Calculated properties

crystal	system	functional	remark	number of free electrons per dopant
Ia-3 phase of In2O3 with germanium incorporated at 3.12% of its indium sites (9.5×10²⁰ dopants per cm³)	neutral impurity under periodic boundary conditions, site surrounded by 6 O, site-symmetry group -3, cell held at the undoped r2SCAN lattice, without spin-orbit coupling	DFT (r2SCAN)	not checked against measurements; another form is close in energy, and other methods may prefer it	1
InGaZnO4 (space group R3m) doped with 3.1×10²¹ cm⁻³ Nb on 25% of the Zn sites	crystalline, Ga and Zn in distinct layers, ordered neutral dopants, lattice constants fixed at pristine r2SCAN values, SOC neglected	TASK on r2SCAN geometries	not checked against measurements; one dopant per cell can't show mixed charge states	1